Calculated properties

According to r2SCAN, the Ti3Cu/ZrO2 interface (remark: a learned potential made the glass) has a work function of the parted electrode of 3.53 eV and a unrelaxed work of separation of 4.50 J/m².
At the r2SCAN level, the IrMg/HfO2 interface (remark: a learned potential made the glass) shows a work function of the parted electrode of 3.42 eV and a unrelaxed work of separation of 2.79 J/m².
At the r2SCAN level, HfSr on amorphous ZrO2 (remark: a learned potential made the glass) shows a work function of the parted electrode of 2.73 eV and a unrelaxed work of separation of 3.11 J/m².
According to r2SCAN, the Ta3Ru/Al2O3 interface (remark: a learned potential made the glass) has a work function of the parted electrode of 3.97 eV and a unrelaxed work of separation of 3.03 J/m².
According to r2SCAN, the Y3Ti/ZrO2 interface (remark: a learned potential made the glass) has a work function of the parted electrode of 3.09 eV.
According to r2SCAN, the W/Al2O3 interface (remark: a learned potential made the glass) has a work function of the parted electrode of 4.41 eV and a unrelaxed work of separation of 2.44 J/m².
According to r2SCAN, the CoCu/ZrO2 interface (remark: a learned potential made the glass) has a work function of the parted electrode of 4.38 eV and a unrelaxed work of separation of 1.57 J/m².
At the r2SCAN level, the Mn3Sr/HfO2 interface (remark: a learned potential made the glass) shows a work function of the parted electrode of 2.66 eV and a unrelaxed work of separation of 2.34 J/m².